DFT results

At the TM level, Mg3Sc2 (R-3m, No. 166) shows a volume of 23 Å³/atom.
At the HSE06 level, Zr2TiPd2In3 (Amm2, No. 38) (remark: doubtful: the cell isn't fully relaxed) shows a volume of 20 Å³/atom.